{"compound": "(001)-oriented Mo2RuTe4 surface", "space_group": "#2", "system": "14.1 Å film", "method": "SCAN+rVV10", "electron affinity [eV]": 4.71}
{"compound": "BaAl2S4", "space_group": "P4/nbm", "system": "(100) surface, 7.7 Å film", "method": "HISS+SOC", "electron affinity [eV]": 2.47}
{"compound": "Ga2PAs", "system": "slab model of the (110) surface, about 10 Å thick, with Sb for the outermost As", "method": "r2SCAN", "electron affinity [eV]": 4.02}
{"compound": "(100)-oriented RaAg2SnSe4 surface", "space_group": "#23", "system": "10.5 Å film", "method": "r2SCAN", "remark": "doubtful: the cells may differ in a second way, such as a distortion that only some of them made, so their differences needn't come from the stated change", "electron affinity [eV]": 4.20}
{"compound": "Pb3S2Se", "space_group": "P21/m", "system": "(010) surface, 12.0 Å film", "method": "r2SCAN", "electron affinity [eV]": 3.01}
{"compound": "RbLiSnF6", "space_group": "P312", "system": "(11-20) surface, 10.8 Å film", "method": "SOGGA", "electron affinity [eV]": 4.21}
{"compound": "strontium orthosilicate (Sr2SiO4)", "space_group": "#70", "system": "(010) surface plane, 10.2 Å film", "method": "r2SCAN+D3(BJ)-ATM", "electron affinity [eV]": 1.90}
{"compound": "(100)-oriented CsKS surface", "space_group": "#129", "system": "12.6 Å film", "method": "PBEsol", "electron affinity [eV]": 1.22}
{"compound": "tin dioxide (SnO2)", "space_group": "#62", "system": "(001) surface plane, 11.3 Å film", "method": "r2SCAN", "electron affinity [eV]": 6.43, "expt.": "SnO2 (P42/mnm): electron affinity 4.8 eV"}
{"compound": "(010)-oriented MgHg4SeTe4 surface", "space_group": "#44", "system": "4.6 Å film", "method": "PBEsol", "electron affinity [eV]": 4.07}
{"compound": "Rb2SbF5", "space_group": "Cmcm", "system": "(001) surface, 16.9 Å film", "method": "r2SCAN+D4", "electron affinity [eV]": 1.42}
{"compound": "(11-20)-oriented Cd3HgTe4 surface", "space_group": "#156", "system": "4.6 Å film", "method": "HISS", "electron affinity [eV]": 3.11}
{"compound": "BiAsSe3", "space_group": "#160", "system": "freestanding sheet, 1 layer", "method": "r2SCAN+rVV10", "electron affinity [eV]": 4.94}
{"compound": "SrZn2As2", "space_group": "I4/mmm", "system": "(101) surface, 11.5 Å film", "method": "MS-PBEl", "electron affinity [eV]": 3.57}
{"compound": "(11-20)-oriented Li6AsSb surface", "space_group": "#187", "system": "4.5 Å film", "method": "BLYP", "electron affinity [eV]": 1.67}
{"compound": "(001)-oriented CsMoO3 surface", "space_group": "#11", "system": "14.2 Å film", "method": "r2SCAN", "electron affinity [eV]": 1.57}